Calculated properties

The (001) surface plane of monoclinic MnGeO3 (10.3 Å slab) was studied in HISS (remark: not the ground state), where its theoretical energy band gap equals 3.2 eV.
Within r2SCAN, PbSe2 (space group Pa-3, cubic) is found to have a unit-cell edge length a of 7.227 angstrom.
Within r2SCAN, Mn substituting for Cu in CoAg2Cu (space group Pmm2) (25% Mn) is found to have a unit-cell edge length a of 2.733 angstrom, a unit cell dimension b of 4.488 angstrom, a cell length c of 4.840 angstrom, an avg. dopant–NN distance (12 neighbors) of 2.767 angstrom and a volume change per atom of 1.945 %.
Within PBEsol, a nickel atom occupying a cobalt lattice site (site 2 of 2) in Co2FeMn (space group I-4m2, tetragonal) (with 6.25% nickel) (remark: doubtful) is found to have a unit-cell edge length a of 3.471 angstrom, a cell length c of 6.967 angstrom, an avg. dopant–NN distance (12 neighbors) of 2.466 angstrom and a volume change per atom of 0.156 %.
Within r2SCAN, BaZnGe3 (space group I4mm) is found to have an electronic density of states near the Fermi level (within about 0.4 eV) of 0.294 states/eV per atom.
Mn2SnF6 (space group P-31m) was studied in r2SCAN, where its electron effective mass equals 0.63 m_e.
An iron atom occupying a molybdenum lattice site in tetragonal MoBaO4 (site fraction 1/4) was studied in PBEsol, where its unit-cell edge length a equals 5.512 angstrom, its cell length c equals 12.74 angstrom, its avg. dopant–NN distance (4 neighbors) equals 1.648 angstrom and its volume change per atom equals -1.427 %.
A molybdenum atom occupying a niobium lattice site in NbLaNaKO5 (space group P4/nmm, tetragonal) (site fraction 1/4) was studied in HSE06, where its theoretical max. energy gap near EF equals 2.465 eV, its theoretical E_LUMO − E_HOMO equals 2.406 eV and its net magnetic moment of the simulation cell (spin only) equals 1 μ_B.
Within r2SCAN, a neutral Ag vacancy (site 2 of 4) in Ag9In2Bi (space group P4/mmm) (24-atom cell, from the pure elements) is found to have a formation energy of 0.6 eV.
Within mBEEF, a nitrogen atom occupying a carbon lattice site (site 1 of 8) in NbSi3C4 (space group Pm, monoclinic) (site fraction 1/16) is found to have an electronic density of states near the Fermi level (within about 0.4 eV) of 0.206 states/eV per atom.
LuYLa2O6 (space group R3, rhombohedral) was studied in r²SCAN+D3(BJ)-ATM, where its theoretical max. energy gap near EF equals 4.413 eV and its theoretical E_LUMO − E_HOMO equals 4.413 eV.
A neutral native oxygen interstitial in HgIr2O6 (space group P-31m, trigonal) (calculated in a cell of 27 atoms) was studied in v2-sregTM, where its electronic density of states near the Fermi level (within about 0.4 eV) equals 0.622 states/eV per atom, its spin polarisation of the electronic states near the Fermi level equals -2.71 %, its net magnetic moment of the simulation cell (spin only) equals 5.195 μ_B and its maximum local spin moment equals 0.700 μ_B.
Within PBEsol, a cadmium atom occupying an indium lattice site in InAgMg2Te4 (space group I-42m, tetragonal) (site fraction 1/5) is found to have a theoretical max. energy gap near EF of 1.092 eV and a theoretical E_LUMO − E_HOMO of 0.000 eV.
Within r²SCAN+rVV10, ordered Mg0.5Zn0.5Hf2 (space group P4/mmm, tetragonal) is found to have a ΔHf of -0.1 eV per atom.
Within AM05, a neutral astatine vacancy defect (next to 3 K and 3 Rb) in KRb2At3 (space group P-3m1, trigonal) (calculated in a cell of 24 atoms) (remark: doubtful: the moment doesn't fit the electron count, so bands are partly filled on this k-mesh) is found to have a net magnetic moment of the simulation cell (spin only) of 0.889 μ_B and a maximum local spin moment of 0.007 μ_B.
Ga4Al2PSb5 (space group R3) was studied in r2SCAN, where its volume per atom equals 27 A^3/atom.